Computed values

ordered AlAs$_{0.25}$Sb$_{0.75}$ in I$\bar{4}$2m by PBEsol => stiffness matrix element C13 43.61 GPa, stiffness matrix element C33 85.85 GPa, stiffness matrix element C44 39.57 GPa, Voigt-Reuss-Hill Poisson ratio ν$_{VRH}$ 0.273, empirically predicted hardness H$_V$ 4.659 GPa, longitudinal sound speed in the polycrystalline material 4.897 km s⁻¹
Ge$_2$WCrTe$_6$, atomically thin sheet, +2.4% biaxial strain in its plane by PBEsol (remark: doubtful) => work function Φ 4.78 eV
Al4PAs3 in Pmm2 by r²SCAN => lowest q = 0 optical phonon frequency ν$_{opt}$ (minus sign if imaginary) 91.56 1/cm
MoNi in R-3m by PET-OMat-S (machine-learned potential) => volume 13.5 A^3/atom
ordered CdS$_{0.5}$Se$_{0.5}$, atomically thin sheet by HSE03 => calculated bandgap energy 0.84 eV
ordered Sn$_{0.5}$Si$_{0.5}$O$_2$ in F$\bar{4}$3m by PBE => CBM effective mass 0.47 m₀
AlIn$_5$N$_4$P$_2$ in Cm by PET-OMat-S (machine-learned potential) => formation energy from the elements -0.10 eV per atom
Cd$_2$PI in P3m1 by PBEsol => lowest q = 0 optical phonon frequency ν$_{opt}$ (minus sign if imaginary) 30.52 1/cm